[ωB97M-V//r2SCAN+rVV10] a-HfO2 with a surface OH coverage of 6.7 per nm², reaction O-H* + Hf(NEtMe)4 → O-Hf(NEtMe)3* + HNEtMe (Hf(NEtMe)4 = tetrakis(ethylmethylamido)hafnium) at a full inhibitor layer of ethanol (bound by EtOH + OH* → C2H5O* + H2O; 5.9 per nm²), supercell area of 1.19 nm² (remark: not checked against measurements; a lower path may exist; from a constrained structure, not a true saddle; one patch of a glass that a learned potential made): transition-state energy referenced to the reactants at infinite separation = 3.98 eV, transition-state energy difference between the inhibited and uninhibited surfaces (inhibited − uninhibited, each at its best site) = 6.23 eV
[rev-vdW-DF2//r2SCAN+rVV10] pristine TiN(100), reaction Mo(CO)6 → MoC6O6* (in which its C bonds to the surface's N), supercell area of 1.16 nm² (remark: not checked against measurements): final-state energy with products adsorbed, relative to reactants at infinite separation = -0.99 eV